First-principles data

CdZnP4 (cadmium zinc phosphide) [Pc, no. 7], carriers: holes, per-atom: 0.1 by r²SCAN -> SC transition temperature (r2SCAN, hole-doped, 0.1 h⁺/atom) 15.0 K, anisotropic Tc at a doping of 0.1 holes per atom (r2SCAN) 16.6 K, electron-phonon coupling strength calculated with r2SCAN at a hole concentration of 0.1 per atom 1.09, r2SCAN logarithmically averaged phonon energy ħω_log at a doping of 0.1 holes per atom 16.2 meV
Li3Cu3Ta2Te8 [R3m], carriers: holes, per-atom: 0.1 by r²SCAN -> SC transition temperature (r2SCAN, hole-doped, 0.1 h⁺/atom) 2.8 K, anisotropic Tc at a doping of 0.1 holes per atom (r2SCAN) 2.8 K, electron-phonon coupling strength calculated with r2SCAN at a hole concentration of 0.1 per atom 1.37, r2SCAN logarithmically averaged phonon energy ħω_log at a doping of 0.1 holes per atom 2.3 meV
diyttrium trisulfide [Pnma, no. 62], carriers: holes, per-atom: 0.1 by r²SCAN -> SC transition temperature (r2SCAN, hole-doped, 0.1 h⁺/atom) 1.3 K, anisotropic Tc at a doping of 0.1 holes per atom (r2SCAN) 1.2 K, electron-phonon coupling strength calculated with r2SCAN at a hole concentration of 0.1 per atom 0.45, r2SCAN logarithmically averaged phonon energy ħω_log at a doping of 0.1 holes per atom 16.9 meV
LiSm3SiSe3S4 [P6_3, no. 173], carriers: holes, per-atom: 0.1 by r²SCAN -> SC transition temperature (r2SCAN, hole-doped, 0.1 h⁺/atom) 2.5 K, anisotropic Tc at a doping of 0.1 holes per atom (r2SCAN) 2.6 K, electron-phonon coupling strength calculated with r2SCAN at a hole concentration of 0.1 per atom 0.55, r2SCAN logarithmically averaged phonon energy ħω_log at a doping of 0.1 holes per atom 14.1 meV
cinnabar mercury(II) telluride, carriers: holes, per-atom: 0.1 by r²SCAN -> SC transition temperature (r2SCAN, hole-doped, 0.1 h⁺/atom) 0.0 K, anisotropic Tc at a doping of 0.1 holes per atom (r2SCAN) 0.0 K, electron-phonon coupling strength calculated with r2SCAN at a hole concentration of 0.1 per atom 0.34, r2SCAN logarithmically averaged phonon energy ħω_log at a doping of 0.1 holes per atom 4.8 meV
cadmium diphosphide [I4_122, no. 98], carriers: holes, per-atom: 0.1 by r²SCAN -> SC transition temperature (r2SCAN, hole-doped, 0.1 h⁺/atom) 5.1 K, anisotropic Tc at a doping of 0.1 holes per atom (r2SCAN) 5.7 K, electron-phonon coupling strength calculated with r2SCAN at a hole concentration of 0.1 per atom 0.72, r2SCAN logarithmically averaged phonon energy ħω_log at a doping of 0.1 holes per atom 13.4 meV
lithium borocarbide [R3m, no. 160], carriers: holes, per-atom: 0.1 by r²SCAN -> SC transition temperature (r2SCAN, hole-doped, 0.1 h⁺/atom) 55.8 K, anisotropic Tc at a doping of 0.1 holes per atom (r2SCAN) 95.6 K, electron-phonon coupling strength calculated with r2SCAN at a hole concentration of 0.1 per atom 1.17, r2SCAN logarithmically averaged phonon energy ħω_log at a doping of 0.1 holes per atom 51.3 meV
As2SeS2 [P2_1, no. 4], carriers: holes, per-atom: 0.1 by r²SCAN -> SC transition temperature (r2SCAN, hole-doped, 0.1 h⁺/atom) 8.3 K, anisotropic Tc at a doping of 0.1 holes per atom (r2SCAN) 8.8 K, electron-phonon coupling strength calculated with r2SCAN at a hole concentration of 0.1 per atom 1.22, r2SCAN logarithmically averaged phonon energy ħω_log at a doping of 0.1 holes per atom 7.6 meV
AsP3 [R3], carriers: holes, per-atom: 0.1 by r²SCAN -> SC transition temperature (r2SCAN, hole-doped, 0.1 h⁺/atom) 12.2 K, anisotropic Tc at a doping of 0.1 holes per atom (r2SCAN) 12.6 K, electron-phonon coupling strength calculated with r2SCAN at a hole concentration of 0.1 per atom 1.20, r2SCAN logarithmically averaged phonon energy ħω_log at a doping of 0.1 holes per atom 10.8 meV
RuAsSe [Pc, no. 7], carriers: holes, per-atom: 0.1 by r²SCAN -> SC transition temperature (r2SCAN, hole-doped, 0.1 h⁺/atom) 11.7 K, anisotropic Tc at a doping of 0.1 holes per atom (r2SCAN) 12.8 K, electron-phonon coupling strength calculated with r2SCAN at a hole concentration of 0.1 per atom 0.97, r2SCAN logarithmically averaged phonon energy ħω_log at a doping of 0.1 holes per atom 15.0 meV
GaAlN2 (gallium aluminum nitride) [I-42d, no. 122], carriers: holes, per-atom: 0.1 by r²SCAN -> SC transition temperature (r2SCAN, hole-doped, 0.1 h⁺/atom) 0.1 K, anisotropic Tc at a doping of 0.1 holes per atom (r2SCAN) 0.1 K, electron-phonon coupling strength calculated with r2SCAN at a hole concentration of 0.1 per atom 0.29, r2SCAN logarithmically averaged phonon energy ħω_log at a doping of 0.1 holes per atom 38.6 meV
CdZnSiTe4 [I-4], carriers: holes, per-atom: 0.1 by r²SCAN -> SC transition temperature (r2SCAN, hole-doped, 0.1 h⁺/atom) 0.0 K, anisotropic Tc at a doping of 0.1 holes per atom (r2SCAN) 0.0 K, electron-phonon coupling strength calculated with r2SCAN at a hole concentration of 0.1 per atom 0.34, r2SCAN logarithmically averaged phonon energy ħω_log at a doping of 0.1 holes per atom 6.8 meV